{"compound": "tetragonal Nb2Sn", "space_group": "I4/mmm", "method": "r2SCAN", "G [GPa]": 85, "modulus of elasticity [GPa]": 216}
{"compound": "tetragonal CeOs2Si2", "space_group": "I4/mmm", "method": "PBEsol", "G [GPa]": 86, "modulus of elasticity [GPa]": 224}
{"compound": "tetragonal CuSb2Tb", "space_group": "P4/nmm", "method": "r2SCAN", "G [GPa]": 30, "modulus of elasticity [GPa]": 81}
{"compound": "orthorhombic Pd2Se", "space_group": "Pnma", "method": "r2SCAN", "G [GPa]": 16, "modulus of elasticity [GPa]": 46}
{"compound": "orthorhombic Sb2Sc3Se", "space_group": "Immm", "method": "r2SCAN", "G [GPa]": 46, "modulus of elasticity [GPa]": 115}
{"compound": "monoclinic (CH8N5)(C4N5)", "space_group": "P2_1", "method": "PBEsol", "G [GPa]": 3, "modulus of elasticity [GPa]": 8}
{"compound": "Hf4C3O", "space_group": "Cmmm", "method": "r2SCAN", "G [GPa]": 179, "modulus of elasticity [GPa]": 430}
{"compound": "monoclinic Na2Pd2Sb", "space_group": "C2/c", "method": "r2SCAN", "G [GPa]": 20, "modulus of elasticity [GPa]": 52}